Computed values

Mg<sub>2</sub>In<sub>5</sub>Bi (Pbam), neutral vacancy on the In sublattice (V<sub>In</sub>) (site 1 of 3), 32-atom simulation cell; HSEsol; DOS within ~0.4 eV of E<sub>F</sub>: 0.404 states/eV per atom
PdNi5 (P-62m), (10-10) surface, 15.1 Å film; v2-sregTM; DOS within ~0.2 eV of E<sub>F</sub>: 1.539 states/eV per atom; spin polarization near E<sub>F</sub>: -83.64 %; maximum site-projected spin moment: 0.880 μ_B
PtPd<sub>5</sub> (P-6m2), Pd-site Cd (Cd<sub>Pd</sub>) (site 2 of 3), sublattice concentration 1/45; PBEsol; DOS within ~0.4 eV of E<sub>F</sub>: 1.760 states/eV per atom
Y<sub>3</sub>Bi<sub>2</sub>S (P-3m1), Bi-site Mo (Mo<sub>Bi</sub>), sublattice concentration 1/8; r²SCAN; DOS within ~0.4 eV of E<sub>F</sub>: 0.338 states/eV per atom
MgCd<sub>2</sub>SeTe<sub>2</sub> (P3m1), neutral H in an interstitial position (H<sub>i</sub>), relative to the pure elements, supercell of 36 atoms; PBEsol; E<sub>form</sub>: 1.49 eV
SiS (C2/m); HSE06; calculated band gap: 0.84 eV
PtNiGe (P4/nmm), neutral Ni-on-Ge antisite (Ni<sub>Ge</sub>), 24-atom simulation cell; AM05; DOS within ~0.4 eV of E<sub>F</sub>: 0.562 states/eV per atom; spin polarization near E<sub>F</sub>: -24.21 %; M<sub>tot</sub> per cell: 1.482 μ_B; maximum site-projected spin moment: 0.678 μ_B
SrAuZn<sub>2</sub>Ga (I4mm); PBEsol; DOS within ~0.4 eV of E<sub>F</sub>: 0.466 states/eV per atom